Simulation summary

DFT (r2SCAN) run on Ge2NbSi4V2 [Fmm2, no. 42] finished: bulk modulus B = 167 GPa
PET-OMAD-S (machine-learned potential) run on Au8Pt [I4/mmm, no. 139] finished: bulk modulus B = 175 GPa
HSE12s run on AgAlScSn [Pmmm, no. 47] finished: bulk modulus B = 82 GPa
DFT (PBEsol) run on Ba2Cd2Cu2O5 [C2/m, no. 12] finished: bulk modulus B = 87 GPa
MACE-MPA-0 (machine-learned potential) run on Co5IrNi [Cmcm, no. 63] finished: bulk modulus B = 220 GPa
PET-OMat-S (machine-learned potential) run on HfN4Ta2Zr [R3m, no. 160] finished: bulk modulus B = 273 GPa
hybrid DFT (HSE06) run on PPt3Sr4 [Pmm2, no. 25] finished: bulk modulus B = 47 GPa
MACE-MPA-0 (machine-learned potential) run on FeGa4Al [I4/mcm] finished: bulk modulus B = 70 GPa
DFT (r2SCAN) run on BrCaPSr [R3m, no. 160] finished: bulk modulus B = 35 GPa
PET-OMAD-S (machine-learned potential) run on As3Mo2P5W2 [Cm, no. 8] finished: bulk modulus B = 172 GPa
PET-MAD-S 1.6 (machine-learned potential) run on Ru7Ta [Fm-3m, no. 225] finished: bulk modulus B = 250 GPa
DFT (PBEsol) run on GeMo6Sn [P4/mmm, no. 123] finished: bulk modulus B = 236 GPa
hybrid DFT (HSE06) run on LaMn2 [Fd-3m, no. 227] (remark: not the ground state; doubtful) finished: bulk modulus B = 43 GPa
DFT (r2SCAN) run on Ga3AlP3As [Pmm2] finished: bulk modulus B = 85 GPa
MACE-MPA-0 (machine-learned potential) run on NiW7 [I4/mmm, no. 139] finished: bulk modulus B = 294 GPa
DFT (r2SCAN) run on As2Cr [P63/mmc, no. 194] finished: bulk modulus B = 107 GPa
DFT (r2SCAN) run on KNaRbSb [P-3m1, no. 164] finished: bulk modulus B = 15 GPa
SevenNet-l3i5 (machine-learned potential) run on S2Sn [Fd-3m, no. 227] finished: bulk modulus B = 36 GPa [experiment: S2Sn (berndtite, P-3m1): bulk modulus = 29 GPa (single crystal, linear P-V fit to 5 GPa, static compression)]
DFT (r2SCAN) run on Ta4IrZn3 [Pmmm] finished: bulk modulus B = 195 GPa
SevenNet-0 (machine-learned potential) run on Al2Ga3N4P [Cm, no. 8] finished: bulk modulus B = 128 GPa
MACE-MPA-0 (machine-learned potential) run on Ge3SeTi5 [P63/mcm, no. 193] finished: bulk modulus B = 155 GPa
SevenNet-l3i5+D3(BJ) (machine-learned potential) run on Dy2O7Si2 [C2/m, no. 12] finished: bulk modulus B = 144 GPa
PET-OMAD-S (machine-learned potential) run on HfP6Sc8 [R-3, no. 148], under 1.5 GPa pressure finished: bulk modulus B = 55 GPa
DFT (PBEsol) run on LaLuCu2O4 [P-3m1] finished: bulk modulus B = 119 GPa
PET-OMat-S (machine-learned potential) run on CoCrPPt4 [P4/mmm, no. 123] finished: bulk modulus B = 186 GPa
MACE-MPA-0 (machine-learned potential) run on IrNiPd3 [Cm, no. 8] finished: bulk modulus B = 193 GPa
hybrid DFT (HSE06) run on CaMgRb2Sb2 [P-4m2, no. 115] finished: bulk modulus B = 21 GPa
DFT (r2SCAN) run on GePt2Sn [Fdd2, no. 43] finished: bulk modulus B = 151 GPa
PET-OMat-S (machine-learned potential) run on AgCr2Cu [P4/mmm, no. 123] finished: bulk modulus B = 174 GPa
SG4 run on Ag2In2S3Te [C2, no. 5] finished: bulk modulus B = 55 GPa
DFT (PBEsol) run on Fe4Ga3Ge [P4/mmm, no. 123] finished: bulk modulus B = 200 GPa
r2SCAN+D3(BJ) run on MoS2Se2V [P-6m2, no. 187] finished: bulk modulus B = 49 GPa